First-principles data

| Crystal | System | Functional | Net p spin on the atom (in its PAW sphere) [electrons] |
|---|---|---|---|
| monoclinic HfO2 | nearest-neighbor C(O)–Ca(Hf) pair, charge -1, spin 1/2, on the O site with 3 Hf at a mean 2.08 Å, about C1 symmetry, nucleus: O with 4 Hf at 2.11 to 2.23 Å, 2.69 Å from the atom with the most spin | HSE06 hybrid DFT | 0.008 |